| Crystal | Space group | Theory | Result |
|---|---|---|---|
| Ga7Sn | No. 225 | r²SCAN | interband ε2 (3 eV) 5.3; interband ε2 (5 eV) 1.0 |
| NiAu3 | No. 123 | r²SCAN | interband ε2 (3 eV) 9.1; interband ε2 (5 eV) 5.6 |
| L12 MgAl3 | - | r²SCAN | interband ε2 (3 eV) 7.4; interband ε2 (5 eV) 1.4 |
| ThMgSi2 | No. 141 | r²SCAN | interband ε2 (3 eV) 15; interband ε2 (5 eV) 8.5 |
| Sr5Ga2Sn5 | No. 12 | r²SCAN | interband ε2 (3 eV) 9.0; interband ε2 (5 eV) 5.8 |
| HfPt2Zn2 | No. 70 | r²SCAN | interband ε2 (3 eV) 16; interband ε2 (5 eV) 10 |
| Ca2MgAu4Sn3 | No. 115 | r²SCAN | interband ε2 (3 eV) 11; interband ε2 (5 eV) 5.7 |
| Sr2Au4In2Ga | I4/mmm | r²SCAN | interband ε2 (3 eV) 10; interband ε2 (5 eV) 4.2 |
| Sc4Ir2CuZn | No. 166 | r²SCAN | interband ε2 (0.5 eV) 37; interband ε2 (0.75 eV) 48; interband ε2 (1 eV) 28; interband ε2 (1.25 eV) 16; interband ε2 (1.5 eV) 11; interband ε2 (2 eV) 9.3 |
| TmMnGe | No. 189 | r²SCAN | interband ε2 (3 eV) 12; interband ε2 (5 eV) 9.2 |
| Y2Pt9Zn | No. 123 | r²SCAN | interband ε2 (0.5 eV) 72; interband ε2 (0.75 eV) 50; interband ε2 (1 eV) 29; interband ε2 (1.25 eV) 25; interband ε2 (1.5 eV) 21; interband ε2 (2 eV) 25 |
| Ni4B3 | C2/c | r²SCAN | interband ε2 (0.5 eV) 70; interband ε2 (0.75 eV) 46; interband ε2 (1 eV) 33; interband ε2 (1.25 eV) 24; interband ε2 (1.5 eV) 23; interband ε2 (2 eV) 22 |
| Ti4ZnSiN2 | No. 187 | r²SCAN | interband ε2 (0.5 eV) 64; interband ε2 (0.75 eV) 60; interband ε2 (1 eV) 45; interband ε2 (1.25 eV) 31; interband ε2 (1.5 eV) 25; interband ε2 (2 eV) 17 |
| ZrNi5Si | No. 123 | r²SCAN | interband ε2 (0.5 eV) 15; interband ε2 (0.75 eV) 22; interband ε2 (1 eV) 32; interband ε2 (1.25 eV) 42; interband ε2 (1.5 eV) 41; interband ε2 (2 eV) 33 |
| Ti3Mn2Al | No. 123 | r²SCAN | interband ε2 (3 eV) 25; interband ε2 (5 eV) 8.3 |
| Sc2MgAu4Zn | No. 166 | r²SCAN | interband ε2 (0.5 eV) 118; interband ε2 (0.75 eV) 55; interband ε2 (1 eV) 24; interband ε2 (1.25 eV) 12; interband ε2 (1.5 eV) 7.7; interband ε2 (2 eV) 5.5 |
| V5Mn4Ru | No. 123 | r²SCAN | interband ε2 (3 eV) 23; interband ε2 (5 eV) 10 |
| YIr6B5 | No. 12 | r²SCAN | interband ε2 (3 eV) 16; interband ε2 (5 eV) 10 |
| Mg5IrAu | No. 123 | r²SCAN | interband ε2 (3 eV) 11; interband ε2 (5 eV) 2.7 |
| NbW2Mo | No. 225 | r²SCAN | interband ε2 (3 eV) 22; interband ε2 (5 eV) 24 |
| LaNiAl4 | No. 51 | r²SCAN | interband ε2 (0.5 eV) 61; interband ε2 (0.75 eV) 36; interband ε2 (1 eV) 33; interband ε2 (1.25 eV) 32; interband ε2 (1.5 eV) 35; interband ε2 (2 eV) 30 |
| Th2IrBr2 | No. 166 | r²SCAN+rVV10 | interband ε2 (0.5 eV) 13; interband ε2 (0.75 eV) 16; interband ε2 (1 eV) 9.7; interband ε2 (1.25 eV) 3.2; interband ε2 (1.5 eV) 4.8; interband ε2 (2 eV) 3.3 |
| Ru4AlGe3 | No. 123 | r²SCAN | interband ε2 (0.5 eV) 25; interband ε2 (0.75 eV) 8.2; interband ε2 (1 eV) 4.6; interband ε2 (1.25 eV) 5.3; interband ε2 (1.5 eV) 8.5; interband ε2 (2 eV) 13 |
| La2RhPdP2O2 | No. 115 | r²SCAN | interband ε2 (3 eV) 7.7; interband ε2 (5 eV) 5.0 |